crystal  case  theory  remark  result
elementary step (CH3)2NNH2* → N(CH3)2* + NH2* on the Ru(0001) surface precovered by cyclohexa-1,3-diene (1.9 per nm²)  1.59 nm² cell, chd: 1,3-cyclohexadiene  rev-vdW-DF2  this method missed its lab check on clean surfaces' barriers  barrier height from the adsorbed reactant to the transition state 0.28 eV
elementary step cyclo[CH(CH2CH3)CH2CH2CH2CH2]* → cyclo[C(CH2CH3)CH2CH2CH2CH2]* + H* on the Ir(100) surface  -  r2SCAN+rVV10//rev-vdW-DF2  the same calculation in rev-vdW-DF2 missed its lab check  barrier height from the adsorbed reactant to the transition state 0.59 eV; apparent activation energy relative to the gas-phase reactant -0.56 eV
Rh(CH2CHCH2)3* → Rh(CH2CHCH2)2(CH2CHCH)* + H* on Rh(111) precovered with 5.1 H/nm²  supercell area of 1.57 nm²  RPBE//rev-vdW-DF2  the barrier may be far too high, as the path may not begin at the reactant's lowest pose; the barrier may be too low, as DFT didn't follow the whole path; the reactant is unbound in this method, so this means little  barrier height from the adsorbed reactant to the transition state 0.37 eV
dissociation of adsorbed CH3CH2OH into adsorbed CH2CH2OH and H on N(CH3)2-precovered Mo(110) (4.5 N(CH3)2 per nm²)  supercell area of 1.12 nm²  rev-vdW-DF2  this method missed its lab check on clean surfaces' barriers; the layer rearranges into a higher form than its reference, and a lower one may exist  barrier height from the adsorbed reactant to the transition state 0.98 eV; reverse reaction barrier with respect to separately adsorbed products 1.13 eV; apparent activation energy relative to the gas-phase reactant 0.66 eV
CHCHCCH* → C2H2* + CHC* on Hf/N-terminated HfN(100)  -  rev-vdW-DF2  this method missed its lab check  barrier height from the adsorbed reactant to the transition state 1.34 eV